YNi2Sn (P6_3/mmc) by r2SCAN meta-GGA → modulus of rigidity 54.2 GPa, Young's modulus 139 GPa, Poisson's ratio 0.28, ρ_calc 7.67 g/cc, modulus of hydrostatic compression 104 GPa, AU 0.17
LaTiIr2Ga (I-4m2) by r2SCAN meta-GGA → modulus of rigidity 19.3 GPa, Young's modulus 55.4 GPa, Poisson's ratio 0.44, ρ_calc 11 g/cc, modulus of hydrostatic compression 142 GPa, AU 1.1
YZrPt2 (Amm2) by r2SCAN meta-GGA → modulus of rigidity 35.8 GPa, Young's modulus 98.9 GPa, Poisson's ratio 0.38, ρ_calc 11.6 g/cc, modulus of hydrostatic compression 137 GPa, AU 1.1
Zr5P2S4 (R-3m) by r2SCAN+rVV10 → modulus of rigidity 38.3 GPa, Young's modulus 98.2 GPa, Poisson's ratio 0.28, ρ_calc 5.04 g/cc, modulus of hydrostatic compression 72.0 GPa, AU 0.66
CaFe2Ni3 (P6/mmm) by r2SCAN meta-GGA → modulus of rigidity 73.0 GPa, Young's modulus 184 GPa, Poisson's ratio 0.26, ρ_calc 6.39 g/cc, modulus of hydrostatic compression 126 GPa, AU 0.10
AgCuHgSnTe4 (I-4) by r2SCAN+rVV10 → modulus of rigidity 16.2 GPa, Young's modulus 43.6 GPa, Poisson's ratio 0.35, ρ_calc 6.61 g/cc, modulus of hydrostatic compression 48.1 GPa, AU 0.98
YNiZnGe2 (I-4m2) by r2SCAN meta-GGA → modulus of rigidity 57.5 GPa, Young's modulus 147 GPa, Poisson's ratio 0.28, ρ_calc 7.10 g/cc, modulus of hydrostatic compression 111 GPa, AU 0.04
Y4BiS2 (Cmcm) by r2SCAN+rVV10 → modulus of rigidity 40.4 GPa, Young's modulus 104 GPa, Poisson's ratio 0.29, ρ_calc 5.97 g/cc, modulus of hydrostatic compression 80.5 GPa, AU 0.62
Mn3Ni3AsP2 (P-62m) by r2SCAN meta-GGA → modulus of rigidity 64.7 GPa, Young's modulus 167 GPa, Poisson's ratio 0.29, ρ_calc 7.00 g/cc, modulus of hydrostatic compression 130 GPa, AU 0.07
YCuGe2 (P2_1/m) by r2SCAN meta-GGA → modulus of rigidity 47.0 GPa, Young's modulus 121 GPa, Poisson's ratio 0.29, ρ_calc 6.68 g/cc, modulus of hydrostatic compression 92.7 GPa, AU 0.70
TiW8 (I4/mmm) by r2SCAN meta-GGA → modulus of rigidity 145 GPa, Young's modulus 373 GPa, Poisson's ratio 0.29, ρ_calc 17.7 g/cc, modulus of hydrostatic compression 293 GPa, AU 0.04
TiGeTe (P4/nmm) by r2SCAN+rVV10 → modulus of rigidity 40.8 GPa, Young's modulus 97.0 GPa, Poisson's ratio 0.19, ρ_calc 6.62 g/cc, modulus of hydrostatic compression 33.6 GPa, AU 3.8
Y2AgAl3 (Cm) by r2SCAN meta-GGA → modulus of rigidity 52.5 GPa, Young's modulus 129 GPa, Poisson's ratio 0.23, ρ_calc 4.75 g/cc, modulus of hydrostatic compression 80.2 GPa, AU 0.16
ScPdGa3 (Pm-3m) by r2SCAN meta-GGA → modulus of rigidity 49.5 GPa, Young's modulus 129 GPa, Poisson's ratio 0.30, ρ_calc 7.23 g/cc, modulus of hydrostatic compression 110 GPa, AU 0.06
Sc2MgAu2Zn2Al (P-4m2) by r2SCAN meta-GGA → modulus of rigidity 40.9 GPa, Young's modulus 108 GPa, Poisson's ratio 0.32, ρ_calc 8.00 g/cc, modulus of hydrostatic compression 101 GPa, AU 2.1
FeW3(PO4)6 (P1) by r2SCAN+U → modulus of rigidity 39.3 GPa, Young's modulus 96.8 GPa, Poisson's ratio 0.23, ρ_calc 4.18 g/cc, modulus of hydrostatic compression 58.5 GPa, AU 1.6
ZnIn2S4 (I-42m) by r2SCAN meta-GGA → modulus of rigidity 21.2 GPa, Young's modulus 54.0 GPa, Poisson's ratio 0.27, ρ_calc 4.13 g/cc, modulus of hydrostatic compression 39.3 GPa, AU 1.3; vs measured: ZnIn2S4 ((III)a layered polytype, R3m): density 4.38 g/cm³
SrLaPS (R3m) by r2SCAN+rVV10 → modulus of rigidity 39.7 GPa, Young's modulus 98.2 GPa, Poisson's ratio 0.24, ρ_calc 4.33 g/cc, modulus of hydrostatic compression 62.1 GPa, AU 0.43
M-DyNbO4 by r2SCAN meta-GGA → modulus of rigidity 64.6 GPa, Young's modulus 170 GPa, Poisson's ratio 0.32, ρ_calc 7.21 g/cc, modulus of hydrostatic compression 153 GPa, AU 0.79
Zr2PdAl3 (R-3m) by r2SCAN meta-GGA → modulus of rigidity 82.8 GPa, Young's modulus 206 GPa, Poisson's ratio 0.24, ρ_calc 5.89 g/cc, modulus of hydrostatic compression 132 GPa, AU 0.02
SiO2 (Cc) by r2SCAN meta-GGA → modulus of rigidity 24.0 GPa, Young's modulus 52.3 GPa, Poisson's ratio 0.09, ρ_calc 2.22 g/cc, modulus of hydrostatic compression 18.7 GPa, AU 2.1; vs measured: density 2.26 g/cm³ (low tridymite (monoclinic)); SiO2 (amorphous, fused quartz): bulk modulus 36.9 GPa (293 K); SiO2 (amorphous, fused silica): Young's modulus 69 GPa (fiber); SiO2 (amorphous, silica glass): shear modulus 31.2 GPa; SiO2 (amorphous, vitreous): Poisson's ratio 0.17 (298 K)
C4H10N3O5P (P-1) by r2SCAN+rVV10 → modulus of rigidity 6.4 GPa, Young's modulus 17.2 GPa, Poisson's ratio 0.35, ρ_calc 1.67 g/cc, modulus of hydrostatic compression 17.4 GPa, AU 2.4
Tl2AgVS4 (C2/c) by r2SCAN+rVV10 → modulus of rigidity 7.1 GPa, Young's modulus 19.5 GPa, Poisson's ratio 0.37, ρ_calc 5.74 g/cc, modulus of hydrostatic compression 24.3 GPa, AU 3.9
CaInGe (C2/m) by r2SCAN meta-GGA → modulus of rigidity 20.8 GPa, Young's modulus 54.8 GPa, Poisson's ratio 0.31, ρ_calc 5.14 g/cc, modulus of hydrostatic compression 48.5 GPa, AU 2.2
ScCu2Ag (Fm-3m) by r2SCAN meta-GGA → modulus of rigidity 26.0 GPa, Young's modulus 72.3 GPa, Poisson's ratio 0.39, ρ_calc 7.59 g/cc, modulus of hydrostatic compression 113 GPa, AU 11
Li8TaO6 (P-1) by r2SCAN meta-GGA → modulus of rigidity 64.9 GPa, Young's modulus 162 GPa, Poisson's ratio 0.25, ρ_calc 4.27 g/cc, modulus of hydrostatic compression 106 GPa, AU 0.55
TaFe2B (Cmcm) by r2SCAN meta-GGA → modulus of rigidity 162 GPa, Young's modulus 396 GPa, Poisson's ratio 0.22, ρ_calc 11.4 g/cc, modulus of hydrostatic compression 239 GPa, AU 0.30
Ir2GeSb (Pmc2_1) by r2SCAN meta-GGA → modulus of rigidity 78.8 GPa, Young's modulus 205 GPa, Poisson's ratio 0.30, ρ_calc 13.8 g/cc, modulus of hydrostatic compression 169 GPa, AU 0.12
TbMn2 (Cmcm) by r2SCAN meta-GGA → modulus of rigidity 40.0 GPa, Young's modulus 96.2 GPa, Poisson's ratio 0.20, ρ_calc 7.57 g/cc, modulus of hydrostatic compression 53.5 GPa, AU 0.11
CdInBr3 (Pnma) by r2SCAN+rVV10 → modulus of rigidity 10.4 GPa, Young's modulus 27.0 GPa, Poisson's ratio 0.29, ρ_calc 5.27 g/cc, modulus of hydrostatic compression 21.0 GPa, AU 0.64
Ba4InSn3 (Pmm2) by r2SCAN meta-GGA → modulus of rigidity 17.7 GPa, Young's modulus 44.0 GPa, Poisson's ratio 0.25, ρ_calc 5.22 g/cc, modulus of hydrostatic compression 28.8 GPa, AU 0.47
Zn3In2Se6 (R3) by r2SCAN+rVV10 → modulus of rigidity 22.5 GPa, Young's modulus 58.2 GPa, Poisson's ratio 0.29, ρ_calc 5.39 g/cc, modulus of hydrostatic compression 46.3 GPa, AU 0.33